Calculated properties

CmZnPO (space group No. 166) by r2SCAN meta-GGA -> formation energy -1.96 eV/atom
CuPaTe3Tl (space group No. 63) by r2SCAN+rVV10 -> formation energy -0.69 eV/atom
Pd2PtV (space group No. 139) by r2SCAN meta-GGA -> formation energy -0.36 eV/atom
Al4CoPtY2 (space group No. 38) by r2SCAN meta-GGA -> formation energy -0.78 eV/atom
Ca3MgN6U2 (space group No. 12) by r2SCAN meta-GGA -> formation energy -1.48 eV/atom
Co3GeMg2 (space group No. 194) by r2SCAN meta-GGA -> formation energy -0.14 eV/atom
Ba2Pt2Al (space group C2/c) by r2SCAN meta-GGA -> formation energy -0.86 eV/atom
ordered Hf0.5Ti1.5P (space group No. 107) by r2SCAN meta-GGA -> formation energy -1.16 eV/atom
chromium ditelluride (space group No. 64) by r2SCAN+rVV10 -> formation energy -0.35 eV/atom
Fe3Pd3Pt2 (space group No. 47) by r2SCAN meta-GGA -> formation energy -0.23 eV/atom
Cu2CoTe3 (space group C2/m) by r2SCAN meta-GGA -> formation energy -0.04 eV/atom
BaMg3Sn3 (space group No. 11) by r2SCAN meta-GGA -> formation energy -0.37 eV/atom
Br7Ca2Cs2K (space group No. 139) by r2SCAN+rVV10 -> formation energy -2.17 eV/atom
NaTl2PuCl6 (space group P21/c) by r2SCAN+U -> formation energy -1.89 eV/atom
Zn3Fe9(PO4)8 (space group P-1) by r2SCAN+U -> formation energy -2.17 eV/atom
InTi3Zn (space group No. 12) by r2SCAN meta-GGA -> formation energy -0.17 eV/atom
GaIrRuZn (space group No. 216) by r2SCAN meta-GGA -> formation energy -0.27 eV/atom
CoMnP2 (space group No. 26) by r2SCAN meta-GGA -> formation energy -0.53 eV/atom
GdS2Tl (space group No. 194) by r2SCAN+rVV10 -> formation energy -1.69 eV/atom
Li4MgCd3 (space group P-4m2) by r2SCAN meta-GGA -> formation energy -0.22 eV/atom
In3Zr5 (space group No. 69) by r2SCAN meta-GGA -> formation energy -0.31 eV/atom
K2LiSe4V (space group No. 70) by r2SCAN+rVV10 -> formation energy -1.22 eV/atom
Ge6Hf5Sc5 (space group No. 38) by r2SCAN meta-GGA -> formation energy -0.81 eV/atom
ordered InGa0.5Al0.5Se3 (space group No. 15) by r2SCAN+rVV10 -> formation energy -0.72 eV/atom